First-principles data

According to transition-state theory on r²SCAN+rVV10, a Ta adatom on Nb(100) (remark: this method missed its lab check on barriers) has an adatom hop rate per path along the easy diffusion direction at 25 °C of 0.083 s⁻¹, an adatom hop rate per path along the easy diffusion direction at 100 °C of 44 s⁻¹, an adatom hop rate per path along the easy diffusion direction at 250 °C of 57000 s⁻¹ and an adatom hop rate per path along the easy diffusion direction at 400 °C of 3e+06 s⁻¹. According to HSE06, substitutional Ti on the Hf site complexed with Li at an interstitial site in monoclinic hafnia (μ_tot(q = +1) = 0 μB, μ_tot(q = 0) = 1 μB) (remark: the host also self-traps holes; such energies were too low in their lab check) has a classical (Franck-Condon) emission energy for radiative hole capture at charge 0 of 2.35 eV and a vertical photoionisation energy for hole release from charge state +1 of 4.48 eV. According to r²SCAN on HSE06 geometries, substitutional Al on the Hf site complexed with H at an interstitial site in ordered Hf0.5Zr0.5O2 (Pc) (polar orthorhombic phase, Hf and Zr in alternate (001) planes, charge +1, spin 1/2, about C1 symmetry, nucleus: O with 1 H at 0.98 Å, 1 Al at 1.94 Å, 1 Zr at 2.43 Å and 1 Hf at 2.59 Å, 2.48 Å from the atom with the most spin) (remark: a lower, rearranged state exists; in a test radical the isotropic part was over 25% off the all-electron value) has an isotropic ¹⁷O HFCC of -24.6 MHz and a ¹⁷O dipolar hyperfine coupling T (A∥ = a_iso + 2T) of -13.9 MHz. At the r²SCAN+rVV10 level, the ligand transfer O* + Hacac → O-H* + acac*, which hands acac to a top Cu atom (originally bonded to 3 O) on (111)-oriented CuO with a clean surface (1.39 nm^2 surface supercell) (remark: r2SCAN+rVV10 distorts this crystal's cell) shows a ZPE correction to E_ads before reaction of 0.01 eV and a ZPVE correction to ΔE_rxn (product relative to separated reactants) of 0.00 eV. At the RPBE ΔSCF on r²SCAN+rVV10 geometries level, a Br atom (bonded to Ti, and to Ir of the surface; one of 3 alike) of intact adsorbed TiBr4 on Ir(111), with a quarter layer of O in fcc hollows (2×2) (coverage 0.98 per nm²) (remark: its lab check passed, but had no case like this; at best metastable, as a reacted form is lower; a bond of the surface opens) shows a Br 3d5/2 binding energy (referenced to the Fermi level, calibrated to one measured line) of 68.61 eV. According to HSE06 on r²SCAN geometries, an O atom (bonded to 2 In and 2 Ga at 1.85 to 2.28 Å) in a-In–Ga–Zn–O with cation ratio In:Ga:Zn = 3:1:1 (pristine, quenched model 5) (remark: such values missed their lab check; a learned potential made the glass) has a ¹⁷O quadrupolar coupling constant C_Q of 2.32 MHz. At the RPBE + Boltzmann transport level, rocksalt lutetium monosulfide (Fm-3m) (remark: the same calculation in r2SCAN missed its lab check; the phonons aren't converged) shows a phonon-limited electrical resistivity at 295 K of 34.7 micro-ohm cm and a phonon-limited electrical resistivity at 373 K of 43.9 micro-ohm cm. At the rev-vdW-DF2 level, the surface reaction H2O* → OH* + H* on the (0001) face of ruthenium at an initial methylcyclopentadienyl (MeCp) coverage of 1.9 nm⁻² (cell cross-section 1.59 nm^2) (remark: this method missed its lab check on clean surfaces' barriers) shows a barrier height from the adsorbed reactant to the transition state of 0.65 eV and a reverse barrier referenced to the products adsorbed separately of 1.32 eV. At the DD-r²SCAN level, substitutional Te on the O site in cubic indium(III) oxide (M_tot = 1 μ_B at q = +3, M_tot = 0 μ_B at q = +2, metastable state at q = +3) (remark: it has rearranged away from the named sites; one charge is never the lowest (negative U)) shows a mass-weighted structural difference ΔQ = (Σ mi ΔR_i²)^½ between charge states +3 and +2 of 9.28 amu^½ Å and a largest atomic displacement between the +3 and +2 charge states of 0.61 Å. According to DD-r²SCAN, substitutional N on the O site in anatase titanium dioxide (μ_tot(q = +7) = 0 μB, μ_tot(q = +6) = 1 μB) (remark: it has rearranged away from the named sites; the same atoms are lower as another defect; one charge is never the lowest (negative U); an unsure charge correction; such values missed their lab check) has a vertical transition energy for radiative electron capture, initial charge state +7 of 0.29 eV and a vertical electron photoionization energy of the defect in charge state +6 of 3.94 eV. At the r²SCAN+rVV10//rev-vdW-DF2 level, the decomposition of SiH3Cl* into SiH3* and Cl* over Si-terminated C54 TiSi2(111) with N(CH3)2 preadsorbed at 3.7 × 10¹⁴ cm⁻² (cell cross-section 1.36 nm^2) (remark: the same calculation in rev-vdW-DF2 missed its lab check on clean surfaces' barriers; the layer rearranges into a higher form than its reference, and a lower one may exist) shows a reverse barrier referenced to the products adsorbed separately of 0.99 eV, an Ea,app (from the gas-phase reactant) of 0.47 eV and a transition-state energy relative to that on the clean surface, both referenced to the gas phase of 0.53 eV. At the r²SCAN+rVV10 level, interstitial Au in Bi3SbTe6 (R-3m) (an ordered alloy) shows a Bader charge of the Au atom in charge state +1 of -0.16 e and a Bader charge of the Au atom in charge state -1 of -0.42 e. At the r²SCAN+rVV10 level, single Cd atom on freestanding GaS monolayer with one S vacancy in the top S layer (remark: this method missed its lab check) shows a saddle-point energy for passing through, measured from the free-atom limit of 1.71 eV, an energy of the penetration transition state referenced to bulk Cd of 3.04 eV and an energy relative to an adatom on the pristine sheet at the transition state for passing through of 1.86 eV. According to PBEsol, wurtzite-type Al0.75Sc0.25N doped with silicon on 8.33% of the cation sites and carbon on 8.33% of the anion sites (zero stress, single Al32Sc12Si4C4N44 SQS, homogeneous polarization switching via the nonpolar h-BN-like phase) (remark: not checked against measurements) has a ferroelectric switching energy barrier of 133.3 meV per formula unit, an energy of the switched state referenced to the as-built state, dopants staying on the same sites of 42.5 meV per formula unit and a spontaneous polarization Ps (half the switched charge along c) of 116.7 μC cm⁻². At the r2SCAN level, Nb on Si's site in Pd2Si (P-62m) (the lowest of the inequivalent sites) shows a q_Bader(Nb) of 1.45 e, a local magnetic moment on Nb of 0 Bohr magnetons, an Ω_rel of 8.8 Å3, a shortest niobium-palladium distance of 2.58 Å and a shortest niobium-silicon distance of 2.84 Å. According to r²SCAN+rVV10, the reaction O-Fe(C5H5)* + N2H4 → O-Fe(NHNH2)* + CpH (co-reactant's ligand exchange; following O-H* + FeCp2 → O-Fe(C5H5)* + CpH; the grafted Fe is bonded to one O and one OH of the surface) on α-cristobalite SiO2(101) with 4.9 single Si-OH groups per nm² (periodic surface cell, 1.63 nm²) has a formed Fe-N bond length in the final state (FS) of 1.87 Å. At the RPBE on rescaled rev-vdW-DF2 geometries level, Mg-substituted Ti5Si3(0001) (one Si replaced in the terminating Si/Ti plane) (magnesium relaxes away from the ideal site) (remark: the same calculation in rev-vdW-DF2 missed its lab check on pure metals; not fully relaxed) shows a substitutional energy of Mg at the Si site (μ_Mg and μ_Si from the pure solids) of 1.90 eV. According to HSE06 ΔSCF on r²SCAN geometries, Sb on Ga's site in zinc-blende GaP (F-43m) (charge 0, atom: P with 3 Ga at 2.32 to 2.36 Å and 1 Sb at 2.63 Å, 2.6 Å from the defect) (remark: such values missed their lab check, which had only other elements; one k-point can split like atoms by about 0.3 eV) has a change in phosphorus 2p binding energy from its perfect-crystal value of -0.54 eV. At the HSEsol level, substitutional In on the Sn site complexed with substitutional Nb on the Sn site in rutile tin dioxide (P4_2/mnm) (global-minimum configuration found for each charge state) (remark: the supercell may bias an open shell's anisotropy; not checked against measurements) shows a minimum principal component of the elastic dipole tensor, charge state +1, Fermi level at the valence band maximum (positive for expansion) of -1.7 eV, a middle eigenvalue of the elastic dipole tensor, charge state +1, EF at the valence band maximum (positive for lattice expansion) of 3.4 eV and a largest principal value of the elastic dipole tensor in charge state +1 with the Fermi level at the VBM (positive for lattice expansion) of 9.4 eV. At the optB86b-vdW level, the AbA CaC AbA CaC AbA stacking polytype of 5-layer MoSe2 (stacking sequence read from the bottom up, capital letters denote anions) (remark: not checked against measurements; sensitive to the choice of valence shells) shows a binding energy per pair of adjacent layers of 24.97 meV Å⁻². At the B2GP-PLYP-D3(BJ)//ωB97X-D3(BJ) level, the gas-phase ion-pair formation e⁻ + SbCl2(NHtBu) → SbCl2⁻ + NHtBu⁺ (rearranged) + e⁻ (remark: not checked against measurements; a ground state's spin is unsure) shows a 0 K thermochemical limit for the reaction of 5.84 eV. According to HSE06 on r²SCAN geometries, a Ga atom (bonded to 4 O; 3.23 Å from the defect) at interstitial H (charge -1; as a hydroxyl; nearest metals Ga at 2.4 Å, Ga at 2.5 Å, Ga at 2.8 Å, Ga at 3.0 Å and Ga at 3.2 Å) in Ga-Zn-O in the amorphous phase (Ga:Zn at. ratio 5:1) (remark: such values missed their lab check; a learned potential made the glass; metals trap two of the electrons; includes a lasting rearrangement of the glass) has a ⁷¹Ga quadrupolar coupling constant C_Q of -13.9 MHz. At the PBEsol level, an Ir adatom on Mo(100) shows a nearest Mo neighbor distance at the minimum-energy binding site of 2.54 Å, an adsorption height at the most stable site, measured from the clean surface's topmost atom of 1.11 Å, a Bader charge q in the most favorable site of -1.06 e and a magnitude of the adatom's Hirshfeld magnetic moment (spin only) at the lowest-energy site of 0.00 Bohr magnetons. At the B3LYP-D4/C-PCM level, neutral Si–O bond hydrolysis in Si(OH)F2–OSiH3 (SiO2 cluster model) in water (microsolvated by 6 additional waters, in pure water, associative channel) (remark: this method missed its lab check) shows a ΔG at 25 °C from the lower to the upper of the two points defining the ωB97M-V barrier of 31.3 kJ/mol.